reaction Ir(CH2CHCHCH2)(Cp)* → Ir(Cp)* + CH2CHCHCH2* on Ir(111) precovered with 7.4 O per nm², 1.61 nm² cell | rev-vdW-DF2 (remark: this method missed its lab check on clean surfaces' barriers; DFT didn't follow the whole path; the clean surface's value is doubtful; it binds differently on the clean surface) | coverage-induced shift of the transition-state energy from its clean-surface value, both relative to the gas phase 0.28 eV